{"formula": "Rb2LaScS4", "sg": "P2/m", "xc": "r²SCAN+rVV10", "m_h at 5° to [100] [m₀]": 0.50, "b-axis hole mass m_h,b [m₀]": 1.1, "hole effective mass at 5 degrees from the direction perpendicular to the ab plane [m₀]": 4.3}
{"formula": "Tl5AuCl4", "sg": "I4/m", "xc": "r²SCAN+rVV10", "per-atom electron population of the occupied Tl(6s) states": 1.9, "normalized first moment of the occupied Tl 6s projected density of states about the VBM [eV]": -4.75, "per-atom electron population of the occupied Tl(6p) states": 0.9, "per-atom electron population of the occupied Au(5d) states": 9.7, "normalized first moment of the occupied Au 5d projected density of states about the VBM [eV]": -3.54, "per-atom electron population of the occupied Cl(3p) states": 5.4}
{"formula": "Zr4TiCu", "sg": "P4/mmm", "xc": "r2SCAN meta-GGA", "maximum ρλ over the transport axes [×10⁻¹⁶ Ω m²]": 17.5}
{"formula": "Sr6PdCu", "sg": "R-3, no. 148", "xc": "r2SCAN meta-GGA", "atomic volume [A^3/atom]": 44.2}
{"formula": "Tl2AgIn3F12", "sg": "R-3m, no. 166", "xc": "r2SCAN meta-GGA", "conduction-band effective mass [m₀]": 1.80}
{"formula": "Tl3IBr2", "sg": "P-3m1, no. 164", "xc": "r²SCAN+rVV10", "average QTAIM charge of Tl [e]": 0.64, "average QTAIM charge of I [e]": -0.59, "average QTAIM charge of Br [e]": -0.67}
{"formula": "Ba2PtP3", "sg": "P2_1/c, no. 14", "xc": "HSE06 hybrid DFT", "theoretical fundamental gap including spin–orbit effects [eV]": 0.00}
{"formula": "PbCuF4", "sg": "I4/mcm", "xc": "r²SCAN shifted to the HSE06 gap", "index of refraction at 589 nm for light polarized perpendicular to the c-axis": 1.69, "index of refraction along c at a wavelength of 589 nm": 1.72}
{"formula": "Y3CuAg", "sg": "Cmcm", "xc": "r2SCAN meta-GGA", "theoretical VBM–CBM gap [eV]": 0.00}
{"formula": "Rb2WBr4Cl2", "sg": "C2/m, no. 12", "xc": "r²SCAN+U+rVV10", "critical temperature for antiferromagnetic order [K]": 3.8, "mean-field transition temperature T_MF [K]": 13, "Curie–Weiss temperature [K]": -10, "magnon bandwidth [meV]": 4.1, "largest spin-wave velocity [km s⁻¹]": 3.3}
{"formula": "perfluoroammonium tetrafluoroborate", "sg": "Pbcm, no. 57", "xc": "r²SCAN+rVV10", "mean atoms-in-molecules (AIM) basin volume for B [Å3]": 1.0, "mean atoms-in-molecules (AIM) basin volume for N [Å3]": 3.3, "mean atoms-in-molecules (AIM) basin volume for F [Å3]": 13.9}
{"formula": "TlAgVI6", "sg": "C2, no. 5", "xc": "r²SCAN+U+rVV10", "convex hull distance ΔE_hull [meV atom⁻¹]": 73, "density [g/cc]": 5.50, "formation energy per atom including spin-orbit coupling [eV/atom]": -0.393}
{"formula": "HfNbAu", "sg": "P4/nmm, no. 129", "xc": "r2SCAN meta-GGA", "partial DOS of Hf 5d states at E_F per eV and Hf atom": 0.77, "partial DOS of Nb 4d states at E_F per eV and Nb atom": 0.99, "partial DOS of Au 5d states at E_F per eV and Au atom": 0.069}
{"formula": "Ni3Ge", "sg": "Fm-3m, no. 225", "xc": "r2SCAN meta-GGA", "ε_1 at 633 nm": -3.9, "absorptive part ε_2 of the complex permittivity for 633 nm light": 13}
{"formula": "La2Ce3AcN6", "sg": "C2/m, no. 12", "xc": "r2SCAN meta-GGA", "magnetic moment per atom [μB per atom]": 0.00}
{"formula": "Ca2AlCrO5", "sg": "Ima2, no. 46", "xc": "r²SCAN+U shifted to the HSE06 gap", "optical absorption edge at 1 μm⁻¹ (direct transitions only) [eV]": 4.82, "theoretical onset–gap separation (E_onset − E_gap) [eV]": 0.80, "optical absorption edge at 10 μm⁻¹ (direct transitions only) [eV]": 5.90, "α at 589 nm (direct transitions only) [per μm]": 0.00, "ideal solar cell efficiency for a 0.5 μm thick absorber with direct absorption only [%]": 0.0}